Computed values

1. (010)-oriented HfS$_{4}$Zr surface [P2$_{1}$/c], slab thickness = 9.4 Å: PBEsol E$_{surf}$ 0.57 J m-2
2. NbCu2 [Fd-3m], neutral Nb-on-Cu antisite, 24-atom cell: PBEsol average outward breathing displacement of the defect's nearest neighbours 0.064 angstrom, maximum host-atom displacement 0.070 angstrom